DFT results

rev-vdW-DF2 run on VMoSe2Te2 (space group P-6m2, hexagonal) finished: net magnetization = 0.15 μB/atom
HSE12 run on In3AlSbAs3 (space group Amm2, orthorhombic) finished: calculated direct band gap = 0.893 eV, directional harmonic mean hole mass ⟨1/m_h*⟩⁻¹ = 0.137 m_e